Computed values

crystal & case & functional & remark & adsorption energy for molecular (undissociated) adsorption, negative if favourable [eV] \\
\hline
hydroxylated monoclinic HfO$_{2}$(-111) surface with 2.3 terminal and 2.3 bridging OH groups per nm² & tricarbonyl(trimethylenemethane)ruthenium adsorbed on a full inhibitor layer of (dimethylamino)trimethylsilane (bound by SiMe3(NMe2) + H* → SiC3H9* + C2H7N; 3.1 per nm²), cell footprint 1.31 nm² & optB88-vdW//r²SCAN+rVV10 & not checked against measurements & -0.55 \\